HSE06 on r2SCAN geometries run on a-In–Ga–Zn–O with cation ratio In:Ga:Zn = 3:1:1, O atom (bonded to 1 In, 1 Ga and 1 Zn at 1.85 to 2.25 Å), pristine structure from quench run 7 (remark: such values missed their lab check; a learned potential made the glass) finished: C_Q(¹⁷O) = 2.11 MHz
HISS run on N-decorated O vacancy near the interface of amorphous HfO2 on amorphous InGa3Zn2O8, z = 1.4 Å into amorphous InGa3Zn2O8, with z = 0 at interface 1 (remark: one site in one model; the glass itself may hold the carrier; includes a wider rearrangement of the stack; the same calculation in HSE06 missed its lab check) finished: thermodynamic charge-state transition energy (+1/-1) measured from the valence band top of amorphous InGa3Zn2O8 = 3.30 eV